When PtSr3 (space group Cmcm) is calculated with r2SCAN+rVV10, the exfoliation energy is 48.9 meV/Å², the exfoliation energy is 261 meV/atom, the layer states at Fermi level is 0.73 per eV per atom, the layer work function is 2.70 eV and the layer thickness between outermost nuclei is 4.61 Å.
We ran r2SCAN+rVV10 on Mo2VTe6 (space group C2/m) and found that its exfoliation energy is 22.7 meV/Å², its exfoliation energy is 87 meV/atom, its exfoliation energy from a better stacking is 23.3 meV/Å², its layer states at Fermi level is 0.39 per eV per atom and its layer work function is 4.96 eV.
When VNbSe4 (space group P2/m) is calculated with r2SCAN+rVV10, the exfoliation energy is 21.5 meV/Å², the exfoliation energy is 74 meV/atom, the exfoliation energy from a better stacking is 23.4 meV/Å², the layer states at Fermi level is 0.25 per eV per atom and the layer band overlap is 0.21 eV.
When CuAsSe2 (space group Cm) is calculated with r2SCAN+rVV10, the exfoliation energy is 17.6 meV/Å², the exfoliation energy is 75 meV/atom, the exfoliation energy from a better stacking is 20.9 meV/Å² and the layer step in vacuum level is 0.11 eV.
We ran r2SCAN+rVV10 on MnNiCuTe3 (space group P21/m) and found that its exfoliation energy is 23.1 meV/Å², its exfoliation energy is 78 meV/atom, its layer states at Fermi level is 0.27 per eV per atom, its layer work function is 4.95 eV and its layer net moment is 3 μB per formula unit.
We ran r2SCAN+rVV10 on Bi2Te3 (space group Pnma) and found that its exfoliation energy is 16.5 meV/Å², its exfoliation energy is 88 meV/atom and its exfoliation energy without relaxing the layer is 28.8 meV/Å².
When AgCuSr2 (space group R3m) is calculated with r2SCAN+rVV10, the exfoliation energy is 44.4 meV/Å², the exfoliation energy is 192 meV/atom, the layer states at Fermi level is 0.67 per eV per atom, the layer work function is 2.97 eV and the layer thickness between outermost nuclei is 3.94 Å.
When CuBa2Ge (space group R3m) is calculated with r2SCAN+rVV10, the exfoliation energy is 38.0 meV/Å², the exfoliation energy is 163 meV/atom, the layer states at Fermi level is 0.60 per eV per atom, the layer work function is 2.99 eV and the layer net moment is 0.87 μB per formula unit.